Simulation summary

Q: What does MACE-MPA-0 (machine-learned potential) give for ScAlN2 (R-3m) (+2.25% shear strain between [1-100] and [11-20])?
A: The energy relative to the unstrained cell is 2.461 meV/atom and the shear stress is 3.506 GPa.